1. the gas-phase dissociative ionization e⁻ + tBuNH2 → NHtBu + H⁺ + 2 e⁻, parent molecule: tert-butylamine: ωB97M-V//ωB97X-D3(BJ) thermochemical threshold Eth(0 K) 17.71 eV
2. electron-induced ionization and fragmentation of an isolated La(SiH₃)₃ molecule into a rearranged La(SiH₃)₂⁺ ion and a neutral SiH₃ fragment (2 outgoing electrons): ωB97M-V//ωB97X-D3(BJ) (remark: not checked against measurements) thermochemical threshold Eth(0 K) 7.52 eV
3. the gas-phase dissociative electron attachment e⁻ + SiHClI → SiHI + Cl⁻: r2SCAN-D4//ωB97X-D3(BJ) (remark: not checked against measurements) thermochemical threshold Eth(0 K) 0.05 eV
4. gas-phase dissociative electron attachment e⁻ + SnCl3(OtBu) → SnCl2(OtBu) + Cl⁻: PBE0-D3(BJ)//ωB97X-D3(BJ) (remark: not checked against measurements) thermochemical threshold Eth(0 K) 0.01 eV